First-principles data

According to PBE0-D3(BJ)//ωB97X-D3(BJ), the gas-phase dissociation InMeCl → InMe + Cl (remark: not checked against measurements) has a bond dissociation energy at 0 K of 2.84 eV. According to B2GP-PLYP-D3(BJ)//ωB97X-D3(BJ), the gas-phase dissociation PMe2(SMe) → PMe2 + SMe (remark: not checked against measurements) has a bond dissociation energy at 0 K of 2.79 eV. At the r²SCAN-D4//ωB97X-D3(BJ) level, the gas-phase dissociation SnMeBr2 → SnBr2 + CH3 (remark: not checked against measurements) shows a bond dissociation energy at 0 K of 0.95 eV. At the CCSD(T)//ωB97X-D3(BJ) level, bond scission in a free CoF(CO)<sub>2</sub> molecule to form CoF(CO) and CO (remark: not checked against measurements) shows a bond dissociation energy at 0 K of 0.86 eV. According to ωB97M-V//ωB97X-D3(BJ), the gas-phase dissociation Zn(OtBu)2 → Zn(OtBu) + OtBu (remark: not checked against measurements) has a bond dissociation energy at 0 K of 3.71 eV. According to r²SCAN-D4//ωB97X-D3(BJ), the gas-phase dissociation Mo(CO)2(CNMe) → Mo(CO)2 + CNMe (CNMe: methyl isocyanide) (remark: not checked against measurements; a ground state's spin is unsure) has a bond dissociation energy at 0 K of 2.69 eV. According to PBE0-D3(BJ)//ωB97X-D3(BJ), H atom loss from gaseous MoH<sub>2</sub>Cl to form MoHCl (remark: not checked against measurements) has a bond dissociation energy at 0 K of 2.36 eV. According to ωB97M-V//ωB97X-D3(BJ), the gas-phase dissociation NbF5(OH2) → NbF4(OH2) + F (remark: not checked against measurements) has a bond dissociation energy at 0 K of 5.31 eV. At the CCSD(T)//ωB97X-D3(BJ) level, the gas-phase bond fission of WBr4 yielding WBr3 + Br (remark: not checked against measurements) shows a bond dissociation energy at 0 K of 3.19 eV. At the r²SCAN-D4//ωB97X-D3(BJ) level, In–NH<sub>2</sub> bond cleavage in gas-phase In(NH<sub>2</sub>) (remark: not checked against measurements) shows a bond dissociation energy at 0 K of 2.93 eV. At the B2GP-PLYP-D3(BJ)//ωB97X-D3(BJ) level, the gas-phase dissociation Y(iPr-fmd) → Y + iPr-fmd (iPr-fmd: N,N'-diisopropylformamidinato) (remark: not checked against measurements; an atom's spin-orbit lowering may be too small) shows a bond dissociation energy at 0 K of 4.84 eV. According to PBE0-D3(BJ)//ωB97X-D3(BJ), Cl atom loss from gaseous CH<sub>2</sub>Cl to form CH<sub>2</sub> (remark: not checked against measurements) has a bond dissociation energy at 0 K of 4.12 eV. At the PBE0-D3(BJ)//ωB97X-D3(BJ) level, the gas-phase dissociation Ta(iPr)F4 → TaF4 + iPr (remark: not checked against measurements) shows a bond dissociation energy at 0 K of 2.62 eV. At the CCSD(T)//ωB97X-D3(BJ) level, the gas-phase bond fission of PbOCl2 yielding PbCl2 + O (remark: not checked against measurements) shows a bond dissociation energy at 0 K of 1.00 eV. At the PBE0-D3(BJ)//ωB97X-D3(BJ) level, the gas-phase dissociation RuCpCl(CO)2 → RuCpCl(CO) + CO (remark: not checked against measurements) shows a bond dissociation energy at 0 K of 1.70 eV. At the r²SCAN-D4//ωB97X-D3(BJ) level, the gas-phase dissociation ZnMe(iBu) → ZnMe + iBu (remark: not checked against measurements) shows a bond dissociation energy at 0 K of 2.76 eV. According to r²SCAN-D4//ωB97X-D3(BJ), the gas-phase dissociation MoCl3(OtBu) → MoCl2(OtBu) + Cl (remark: not checked against measurements) has a bond dissociation energy at 0 K of 3.64 eV. According to r²SCAN-D4//ωB97X-D3(BJ), the gas-phase dissociation MoO(acac)2 → Mo(acac)2 + O (acac: acetylacetonato) (remark: not checked against measurements) has a bond dissociation energy at 0 K of 5.92 eV. According to r²SCAN-D4//ωB97X-D3(BJ), the gas-phase dissociation Zr(SiCl3)Cl3 → ZrCl3 + SiCl3 (remark: not checked against measurements) has a bond dissociation energy at 0 K of 2.31 eV. According to ωB97M-V//ωB97X-D3(BJ), the gas-phase dissociation HfCl(NMe2)2 → Hf(NMe2)2 + Cl (remark: not checked against measurements) has a bond dissociation energy at 0 K of 5.14 eV. At the r²SCAN-D4//ωB97X-D3(BJ) level, the gas-phase dissociation Ru(C4H6)(CO)2 → Ru(CO)2 + 1,3-C4H6 (ligand: butadiene) (remark: not checked against measurements) shows a bond dissociation energy at 0 K of 2.78 eV. According to PBE0-D3(BJ)//ωB97X-D3(BJ), F atom loss from gaseous C<sub>2</sub>F<sub>5</sub>Cl to form CF<sub>2</sub>ClCF<sub>2</sub> (parent molecule: chloropentafluoroethane) (remark: not checked against measurements) has a bond dissociation energy at 0 K of 5.12 eV. At the r²SCAN-D4//ωB97X-D3(BJ) level, the gas-phase dissociation ZrCl(NMe2)2 → ZrCl(NMe2) + NMe2 (remark: not checked against measurements; a ground state's spin is unsure) shows a bond dissociation energy at 0 K of 3.82 eV. According to ωB97M-V//ωB97X-D3(BJ), the gas-phase dissociation Hf(NMe2)(OMe) → Hf(NMe2) + OCH3 (remark: not checked against measurements) has a bond dissociation energy at 0 K of 5.09 eV.